| formula | system | functional | remark | result |
|---|---|---|---|---|
| c-BAs | pair made of a C dopant on an As site and a B vacancy, lowest-energy configuration for each charge state | HSE06 | not checked against measurements | algebraically smallest eigenvalue of Pij, the elastic dipole tensor, in the -2 charge state with EF at the valence-band edge (positive if the crystal expands) -20.9 eV; middle eigenvalue of the elastic dipole tensor, charge state -2, EF at the valence band maximum (positive for lattice expansion) -10.2 eV; most positive principal value of the elastic dipole tensor for charge state -2, Fermi level pinned at the VBM (positive for an expansive defect) -3.3 eV |
| α-GeSe | Ca dopant on a Ge site | DD-RSH-CAM | - | sole stable charge state 0.00 e |